Simulation summary

Calculations on polar orthorhombic (Pca21) HfO2 with Y on 6.25% of the cation sites and compensating vacancies on 1.56% of the O sites ((111) film at -2% biaxial strain, one quasi-random Hf30Y2O63 cell, uniform polarization reversal through the tetragonal structure) with LDA (remark: not checked against measurements) yield a transition-state energy for polarization switching, relative to the initial polar state of 51.0 meV per formula unit, an energy of the polarization-reversed state with respect to the starting state, for a fixed dopant arrangement of 18.9 meV per formula unit and a spontaneous polarisation along c, taken as half the switched charge of 54.5 μC/cm². Calculations on calcium- and tin-codoped wurtzite AlN, with 16.7% and 16.7% of cation sites occupied, respectively (cell relaxed to zero stress, single Al32Ca8Sn8N48 SQS, all units switched together via the layered hexagonal phase) with LDA (remark: not checked against measurements) yield a transition-state energy for polarization switching, relative to the initial polar state of 207.6 meV per formula unit, an energy of the polarization-reversed state with respect to the starting state, for a fixed dopant arrangement of -13.6 meV per formula unit and a spontaneous polarisation along c, taken as half the switched charge of 121.4 μC/cm². With HSE06 on r2SCAN+rVV10 geometries, we obtain for beryllium- and hafnium-codoped wurtzite GaN, with 4.17% and 4.17% of cation sites occupied, respectively (stress-free, single Ga44Be2Hf2N48 special quasirandom structure, lowest-barrier path found without constraints for polarization reversal in 48 formula units) (remark: not checked against measurements) a transition-state energy for polarization switching, relative to the initial polar state of 104.7 meV per formula unit. With HSE06 on r2SCAN+rVV10 geometries, we obtain for ZrO2:(La,H) in the polar Pca2₁ phase, 6.25% cation-site La and 3.12% anion-site H (σ = 0, one Zr30La2O62H2 SQS supercell, coherent polarization reversal with polar/spacer layer exchange) (remark: not checked against measurements) a transition-state energy for polarization switching, relative to the initial polar state of 54.8 meV per formula unit. Calculations on polar orthorhombic (Pca21) HfO2 with Gd on 6.25% of the cation sites and compensating vacancies on 1.56% of the O sites ((111) film at +1% biaxial strain, one quasi-random Hf30Gd2O63 cell, uniform polarization reversal with oxygen crossing the cation planes, through Pbcm) with r²SCAN (remark: not checked against measurements) yield a transition-state energy for polarization switching, relative to the initial polar state of 176.3 meV per formula unit, an energy of the polarization-reversed state with respect to the starting state, for a fixed dopant arrangement of 1.1 meV per formula unit and a spontaneous polarisation along c, taken as half the switched charge of 69.6 μC/cm². With r²SCAN, we obtain for ZrO2 (Pca2₁) ((011)-oriented film under -3% epitaxial (biaxial) strain, coherent polarization switching through the tetragonal phase) (remark: not checked against measurements) a transition-state energy for polarization switching, relative to the initial polar state of 29.7 meV per formula unit and a spontaneous polarisation along c, taken as half the switched charge of 57.8 μC/cm². With HSE06 on r2SCAN+rVV10 geometries, we obtain for wurtzite AlN with Si on 6.25% of the cation sites and compensating vacancies on 2.08% of the cation sites ((0001) film at -1% biaxial strain, one quasi-random Al44Si3N48 cell, uniform polarization reversal through the layered hexagonal structure) (remark: not checked against measurements) a transition-state energy for polarization switching, relative to the initial polar state of 476.9 meV per formula unit. Calculations on polar orthorhombic (Pca21) HfO2 with Sn on 6.25% of the cation sites ((111) film at 0% biaxial strain, one quasi-random Hf30Sn2O64 cell, lowest unconstrained path found for polarization reversal in 32 formula units) with HSE06 on r2SCAN+rVV10 geometries (remark: not checked against measurements) yield a transition-state energy for polarization switching, relative to the initial polar state of 54.6 meV per formula unit. Calculations on HfO2:Pr (Pca2₁, 6.25% cation-site substitution, 1.56% of O sites vacant for charge balance) (stress-free, single Hf30Pr2O63 special quasirandom structure, lowest-barrier path found without constraints for polarization reversal in 32 formula units) with GGA-PBEsol (remark: not checked against measurements) yield a transition-state energy for polarization switching, relative to the initial polar state of 46.2 meV per formula unit. Calculations on Hf0.5Zr0.5O2:Sr (Pca2₁, 3.12% cation-site substitution, 1.56% of O sites vacant for charge balance) ((111) film with εxx = εyy = -3% in the film plane, one Zr16Hf15SrO63 SQS supercell, homogeneous reversal via space group Pbcm, O atoms traversing the cation planes) with HSE06 on r2SCAN+rVV10 geometries (remark: not checked against measurements) yield a transition-state energy for polarization switching, relative to the initial polar state of 142.1 meV per formula unit.